Simulation summary

Calculations on Ga2ZnGeAs4 [I-42m, #121] (carriers: both) with a thermal average over PBEsol's bands (fitted to HSE06's, with spin-orbit coupling) yield a hole conductivity effective mass (HSE06 bands) of 0.388 mₑ.